1. rock-salt SnSb: PW91 density of states within about 0.2 eV of the Fermi energy 0.493 states/eV per atom, mean magnitude of the group velocity on the Fermi surface 12.62 10⁵ m/s
2. Zr3Sn3N8 (space group #174): DFT-PBE electron band mass 0.34 m_e
3. ordered HgS0.5Te0.5 (space group #156), fixed Cd2STe cell: DFT-PBEsol bulk modulus B_0 53 GPa
4. AgCuAsS3 (space group #9): MACE-MPA-0 (machine-learned potential) wavenumber of the lowest-lying optical phonon at the Brillouin zone centre (negative if imaginary) 42.49 cm⁻¹
5. La3Al (space group Pm-3m), on the lattice of La3Zn: DFT-PBEsol average distance from each atom to its closest neighbor 3.429 Å, mean distance between the aluminum site and the 12 closest atoms 3.429 Å
6. cubic TaC: DFT-PBEsol crystal density 14.65 g/cm3, average distance from each atom to its closest neighbor 2.220 Å, lattice parameter along the a axis 4.440 Å, mean distance between the tantalum site and the 6 closest atoms 2.220 Å; vs experiment: density 14.3 g/cm³ (298 K), a = 4.455 Å (face-centred cubic)
7. MnFePtNi (space group #25), -1.5% biaxial strain parallel to (001): DFT-PBEsol density of states within about 0.4 eV of the Fermi energy 0.987 states/eV per atom, largest local spin magnetic moment μ_spin 3.389 Bohr magnetons
8. BaPbZrNbO6 (space group Pmm2): DFT (LDA) density of states within about 0.2 eV of the Fermi energy 0.290 states/eV per atom
9. FeRh4Ge3 (space group #55): DFT-PBE magnetization M 0.30 μB/atom
10. CuMg4As3 (space group #187), pressure: 2 GPa: PBE+D3(BJ) density of states within about 0.2 eV of the Fermi energy 0.188 states/eV per atom
11. TiW2NbCo8 (space group R3m): PBE+rVV10L density of states within about 0.4 eV of the Fermi energy 1.482 states/eV per atom, spin polarisation near the Fermi level -11.75 %, largest local spin magnetic moment μ_spin 0.466 Bohr magnetons
12. Li7BiO6 (space group #146), fixed Li7NbO6 cell: PET-OMAD-S (machine-learned potential) elastic stiffness c44 69.66 GPa, Poisson's ratio ν_H in the Hill approximation 0.268, longitudinal sound velocity v_l (polycrystalline) 6.462 km/s, v_t (polycrystal) 3.640 km/s, Debye characteristic temperature from elastic data 576.5 K